[Ce(HO2)(OH)(H2O)5]⁺(aq), distorted dodecahedral, doublet, ligand bound by 1 O and 1 OH, protonated at coordinated O; ligand, in any protonation state: peroxide; B3LYP-D4/C-PCM with no outer waters; O-H bond length of the most positive H 0.971 Å; zero-point energy 377.2 kJ/mol; coordination number of Ce 8
[Ag(C5H7O2)(H2O)]⁰(aq), linear, singlet, ligand bound by 1 C; ligand, in any protonation state: acetylacetonate; B3LYP-D4/C-PCM with no outer waters; O-H bond length of the most positive H 0.972 Å; zero-point energy 352.4 kJ/mol; coordination number of Ag 2
[PtCl4(H2O)2]⁰(aq), octahedral, singlet; B3LYP-D4/C-PCM with no outer waters; O-H bond length of the most positive H 0.977 Å; zero-point energy 147.1 kJ/mol; coordination number of Pt 6
aqueous [In(C6H4O2)(H2O)4]⁺, octahedral, singlet, ligand bound by 2 phenolic O; ligand, in any protonation state: catecholate; B3LYP-D4/C-PCM with no outer waters; O-H bond length of the most positive H 0.974 Å; zero-point energy 484.4 kJ/mol; coordination number of In 6
[Ni(OH)2(H2O)4]⁰(aq), octahedral, triplet; B3LYP-D4/C-PCM with no outer waters; O-H bond length of the most positive H 0.971 Å; zero-point energy 319.6 kJ/mol; coordination number of Ni 6
[MoO2(C2H2O4)(C2O4)(OH)]− in water, distorted octahedral, singlet, ligand bound by 3 carboxyl O, protonated at carboxyl O ×2; ligand, in any protonation state: oxalate; B3LYP-D4/C-PCM with no outer waters; O-H bond length of the most positive H 0.978 Å; zero-point energy 251.6 kJ/mol; coordination number of Mo 6
[Ce(C4H4O6)(H2O)6]⁺(aq), dodecahedral, doublet, ligand bound by 2 carboxyl O, protonated at alcohol O ×2; ligand, in any protonation state: L-tartrate; B3LYP-D4/C-PCM with no outer waters; O-H bond length of the most positive H 0.971 Å; zero-point energy 613.2 kJ/mol; coordination number of Ce 8
aqueous [Cu(C3H4N2)(H2O)5]²⁺, octahedral, doublet, ligand bound by 1 ring N, protonated at ring N; ligand, in any protonation state: pyrazole; B3LYP-D4/C-PCM with no outer waters; O-H bond length of the most positive H 0.973 Å; zero-point energy 512.1 kJ/mol; coordination number of Cu 6
aqueous species RuF4(H2O)2²⁻, octahedral, singlet; B3LYP-D4/C-PCM with no outer waters; O-H bond length of the most positive H 0.971 Å; zero-point energy 146.5 kJ/mol; coordination number of Ru 6
[MoF2(OH)2(H2O)2]⁰(aq), distorted octahedral, triplet; B3LYP-D4/C-PCM with no outer waters; O-H bond length of the most positive H 0.973 Å; zero-point energy 210.9 kJ/mol; coordination number of Mo 6
aqueous species Zn(P2O7)(H2O)4²⁻, octahedral, singlet, ligand bound by 2 phosphoryl O; ligand, in any protonation state: pyrophosphate; B3LYP-D4/C-PCM with no outer waters; O-H bond length of the most positive H 0.971 Å; zero-point energy 336.9 kJ/mol; coordination number of Zn 6
C5H2F6O2 in an aqueous medium, singlet, closed by a hydrogen bond from an acidic OH to another of its oxygens, protonated at carbonyl O; ligand, in any protonation state: hexafluoroacetylacetonate; B3LYP-D4/C-PCM with no outer waters; O-H bond length of the most positive H 0.996 Å; zero-point energy 199.4 kJ/mol
aqueous [Ga(H2P2O7)(H2O)4]⁺, octahedral, singlet, ligand bound by 2 phosphoryl O, protonated at phosphoryl O ×2; ligand, in any protonation state: pyrophosphate; B3LYP-D4/C-PCM with no outer waters; O-H bond length of the most positive H 0.974 Å; zero-point energy 407.7 kJ/mol; coordination number of Ga 6
[Cd(C6H5N3)(H2O)5]2+ in water, octahedral, singlet, ligand bound by 1 ring N, protonated at ring N; ligand, in any protonation state: benzotriazole; B3LYP-D4/C-PCM with no outer waters; O-H bond length of the most positive H 0.971 Å; zero-point energy 599.0 kJ/mol; coordination number of Cd 6
[Fe(C3H3O4)(H2O)5]2+ in water, octahedral, sextet, ligand bound by 1 carboxyl O, protonated at carboxyl O; ligand, in any protonation state: malonate; B3LYP-D4/C-PCM with no outer waters; O-H bond length of the most positive H 0.973 Å; zero-point energy 502.3 kJ/mol; coordination number of Fe 6
aqueous species SbOCl(OH)4²⁻, octahedral, singlet; B3LYP-D4/C-PCM with no outer waters; O-H bond length of the most positive H 0.970 Å; zero-point energy 144.7 kJ/mol; coordination number of Sb 6
[Cu(HS)(H2O)4]⁺(aq), square pyramidal, doublet; ligand, in any protonation state: sulfide; B3LYP-D4/C-PCM with no outer waters; O-H bond length of the most positive H 0.973 Å; zero-point energy 280.9 kJ/mol; coordination number of Cu 5
[NiF2(H2O)4]⁰(aq), octahedral, triplet; B3LYP-D4/C-PCM with no outer waters; O-H bond length of the most positive H 0.971 Å; zero-point energy 264.1 kJ/mol; coordination number of Ni 6
[WF6(OH)]− in water, capped octahedral, singlet; B3LYP-D4/C-PCM with no outer waters; O-H bond length of the most positive H 0.974 Å; zero-point energy 71.5 kJ/mol; coordination number of W 7
[Ta(NO3)(OH)4(H2O)]⁰(aq), distorted octahedral, singlet, ligand bound by 1 O; ligand, in any protonation state: nitrate; B3LYP-D4/C-PCM with no outer waters; O-H bond length of the most positive H 0.972 Å; zero-point energy 241.3 kJ/mol; coordination number of Ta 6
[CeF3(OH)]− in water, tetrahedral, doublet; B3LYP-D4/C-PCM with no outer waters; O-H bond length of the most positive H 0.968 Å; zero-point energy 36.1 kJ/mol; coordination number of Ce 4
[Fe(CN)(H2O)5]2+ in water, octahedral, sextet, ligand bound by 1 C; ligand, in any protonation state: cyanide; B3LYP-D4/C-PCM with no outer waters; O-H bond length of the most positive H 0.974 Å; zero-point energy 344.5 kJ/mol; coordination number of Fe 6
[ZrCl2(OH)2(H2O)2]⁰(aq), distorted octahedral, singlet; B3LYP-D4/C-PCM with no outer waters; O-H bond length of the most positive H 0.972 Å; zero-point energy 193.7 kJ/mol; coordination number of Zr 6
aqueous [In(C2H3N)(H2O)5]³⁺, octahedral, singlet, ligand bound by 1 N; ligand, in any protonation state: acetonitrile; B3LYP-D4/C-PCM with no outer waters; O-H bond length of the most positive H 0.974 Å; zero-point energy 447.8 kJ/mol; coordination number of In 6
[Mo(OH)(H2O)5]2+ in water, octahedral, quartet; B3LYP-D4/C-PCM with no outer waters; O-H bond length of the most positive H 0.973 Å; zero-point energy 357.2 kJ/mol; coordination number of Mo 6
aqueous [Si(OH)4], tetrahedral, singlet; B3LYP-D4/C-PCM with no outer waters; O-H bond length of the most positive H 0.969 Å; zero-point energy 148.4 kJ/mol; harmonic wavenumber of the symmetric stretch of the bonds to Si 768 cm-1; coordination number of Si 4
[WO2(C6H6O7)(OH)]− in water, distorted octahedral, singlet, ligand bound by 1 alcohol O and 2 carboxyl O, protonated at carboxyl O ×2; ligand, in any protonation state: citrate; B3LYP-D4/C-PCM with no outer waters; O-H bond length of the most positive H 0.978 Å; zero-point energy 394.2 kJ/mol; coordination number of W 6
[SbCl2(OH)4]− in water, octahedral, singlet; B3LYP-D4/C-PCM with no outer waters; O-H bond length of the most positive H 0.971 Å; zero-point energy 144.3 kJ/mol; coordination number of Sb 6
aqueous species MoO3(C2H3O2)(OH)²⁻, distorted trigonal bipyramidal, singlet, ligand bound by 1 carboxyl O; ligand, in any protonation state: acetate; B3LYP-D4/C-PCM with no outer waters; O-H bond length of the most positive H 0.974 Å; zero-point energy 189.1 kJ/mol; coordination number of Mo 5
[Cu(C2H8N2)(H2O)3]2+ in water, square pyramidal, doublet, ligand bound by 2 amine N; ligand, in any protonation state: ethylenediamine; B3LYP-D4/C-PCM with no outer waters; O-H bond length of the most positive H 0.972 Å; zero-point energy 495.6 kJ/mol; coordination number of Cu 5
[Bi(H2PO4)(OH)(H2O)4]⁺(aq), pentagonal pyramidal, singlet, ligand bound by 1 phosphoryl O, protonated at phosphoryl O ×2; ligand, in any protonation state: phosphate; B3LYP-D4/C-PCM with no outer waters; O-H bond length of the most positive H 0.972 Å; zero-point energy 391.5 kJ/mol; coordination number of Bi 6
[In(C6H5O7)(OH)(H2O)2]− in water, distorted octahedral, singlet, ligand bound by 1 alcohol OH and 2 carboxyl O, protonated at coordinated alcohol O; ligand, in any protonation state: citrate; B3LYP-D4/C-PCM with no outer waters; O-H bond length of the most positive H 0.973 Å; zero-point energy 468.8 kJ/mol; coordination number of In 6